Computed values

| Formula | Case | Method | Remark | Result |
|---|---|---|---|---|
| amorphous In-Ga-Zn oxide (In:Ga:Zn = 2:1:3) | O atom (bonded to 2 In and 1 Ga; 2.96 Å from the defect) at an O vacancy (charge 0; the missing O was bonded to 3 In and 1 Zn; nearest metals In at 1.9 Å, Zn at 2.3 Å, In at 2.4 Å, In at 2.5 Å and Zn at 2.8 Å) | LAK on r²SCAN geometries | such values missed their lab check; a learned potential made the glass; it may ionize in a larger cell | ¹⁷O quadrupolar coupling constant C_Q 4.22 MHz |
| amorphous mixed oxide of indium, gallium and zinc in the atomic proportions 3:2:1 | O atom (bonded to 1 In, 2 Ga and 1 Zn; 3.60 Å from the defect) at interstitial H (charge -1; as H on metal; nearest metals In at 1.8 Å, In at 1.9 Å, Ga at 2.9 Å, Ga at 3.0 Å and Ga at 3.1 Å) | r2SCAN meta-GGA | such values missed their lab check; a learned potential made the glass; usually not the lowest form at this charge; includes a lasting rearrangement of the glass | ¹⁷O quadrupolar coupling constant C_Q -1.16 MHz; EFG asymmetry parameter η 0.16 |
| amorphous indium-zinc oxide (1:3 In:Zn) | O atom (bonded to 1 In and 3 Zn; to 1 In and 4 Zn without the defect; 2.57 Å from the defect) at an O vacancy (charge +2; the missing O was bonded to 1 In and 4 Zn; nearest metals Zn at 2.0 Å, Zn at 2.1 Å, Zn at 2.3 Å, In at 2.4 Å and Zn at 3.0 Å) | HSE06 on r²SCAN geometries | such values missed their lab check; a learned potential made the glass; includes a lasting rearrangement of the glass | ¹⁷O quadrupolar coupling constant C_Q -2.92 MHz |
| amorphous In-Zn oxide (In:Zn = 1:1) | O atom (bonded to 1 In and 3 Zn; 2.94 Å from the defect) at interstitial H (charge -1; as H on metal; nearest metals Zn at 1.7 Å, In at 1.9 Å, Zn at 2.9 Å, Zn at 3.3 Å and Zn at 3.4 Å) | HSE06 on r²SCAN geometries | such values missed their lab check; a learned potential made the glass; usually not the lowest form at this charge; includes a lasting rearrangement of the glass | ¹⁷O quadrupolar coupling constant C_Q -2.44 MHz |